First-principles data

[DFT (LDA)] perovskite BaTiO3 with 1 Ba replaced by La and 1 Ti by Al in a supercell of 8 formula units, single SQS, relaxed to zero stress (remark: not checked against measurements): ΔE vs. 0.875 BaTiO3 (perovskite) + 0.125 LaAlO3 (perovskite) = 68.2 meV per formula unit